formula	space group	system	method	remark	work function Φ [eV]
V5Pd	C2/m, No. 12	(110) face, 11.4 Å thick film	hybrid DFT (HSE06)	-	3.63
Si4C	I41/amd, No. 141	(101) face, 10.4 Å thick film	DFT (r2SCAN)	-	5.15
LuPtSn	P-62m, No. 189	(10-10) face, 12.8 Å thick film	r2SCAN+SOC	-	3.61
Cu3Ti-type Cu3Sn	-	(001) face, 14.3 Å thick film	DFT-PBEsol	-	4.53
ScHf4N4	I4/m, No. 87	(001) face, 9.0 Å thick film	DFT (r2SCAN)	-	2.52
V5Ru6Zn	Cmmm	(010) surface, 6.3 Å film	HISS	-	5.08
PbCdSnTe3	Imm2, No. 44	(100) face, 6.6 Å thick film	HSEsol+SOC	-	4.60
cobalt phosphosulfide	Pmn21, No. 31	(010) face, 13.1 Å thick film	SCAN+rVV10	doubtful	5.23
ScGeBiTe4	R3m, No. 160	2D sheet, 2 monolayers	vdW-DF2	doubtful	5.91
LaAgZn2	Fm-3m	(110) surface, 4.8 Å film	r2SCAN+SOC	-	3.21
Ge2PtSe2Te2	-	Bi substituting for Ge in a sheet, 1 in 10	DFT (LDA)	doubtful	5.35
VCuAl	P4/nmm, No. 129	(100) face, 7.6 Å thick film	SCAN+rVV10	-	3.91
ordered Hf0.2Ti0.8N	I4/mmm, No. 139	(110) face, 4.3 Å thick film	DFT-PBEsol	-	2.66
Fe2RhAu	-	(100)-oriented film, approximately 8 Å in thickness, {110}-oriented in the parent tetragonal frame, zinc in place of the outermost gold	DFT-PBEsol	-	4.63
SrPd2Sb	Pnma, No. 62	(100) face, 11.6 Å thick film	MS-PBEl	-	4.01
PtPd3Ag2	-	(001) film, about 8 Å thick (on the ordered crystal's own axes)	MS-B86bl	-	4.60
TbRh2B2C	I4/mmm, No. 139	(100) face, 5.6 Å thick film	DFT-PBEsol	-	4.25
Ag3Cu2	P4/nmm	(101) surface, 5.6 Å film	hybrid DFT (HSE06)	doubtful	4.28
YCo2Ge2	P4/nmm, No. 129	(100) face, 8.0 Å thick film	hybrid DFT (HSE06)	-	4.10
PtNiCu6	C2/m, No. 12	(010) face, 7.3 Å thick film	hybrid DFT (HSE06)	doubtful: the k-mesh, or the interpolation on it, may be too coarse	4.68
CaPdCd	Pnma, No. 62	(010) face, 8.6 Å thick film	r2SCAN+D3(BJ)-ATM	-	3.46
Ag5Al	P-3m1, No. 164	(11-20) face, 8.7 Å thick film	hybrid DFT (HSE06)	-	4.12
MnNi5	Cmmm, No. 65	(100) face, 7.0 Å thick film	hybrid DFT (HSE06)	-	4.16
Nb2RhS6	-	neutral Rh vacancy (V_Rh) in a sheet, 45-atom simulation cell	mBEEF	-	6.39
Ir3Ga2Al	P4/mmm, No. 123	(110) face, 8.5 Å thick film	HSEsol	-	5.23
Pd7Cu5	C2/m, No. 12	(100) face, 10.8 Å thick film	DFT-PBEsol	-	5.09
TaPt2	Pnma	(001) surface, 12.8 Å film	DFT (r2SCAN)	-	4.14
Ba2SnBi2	P4/mbm, No. 127	(100) face, 12.6 Å thick film	DFT-PBEsol	-	2.89
IrCuZnGa	I-4m2, No. 119	(100) face, 7.6 Å thick film	DFT (r2SCAN)	-	4.49
NiHfAs2	P4/nmm, No. 129	(100) face, 5.7 Å thick film	r2SCAN+rVV10	-	4.61
Fe2CoPtB2	Fmm2	(110) surface, 3.7 Å film	hybrid DFT (HSE06)	-	4.46
TaV5C4	-	(100)-oriented film, about 12 Å thick, orientation given in the ordered crystal's axes, with niobium in place of the outermost vanadium	HISS+SOC	-	4.12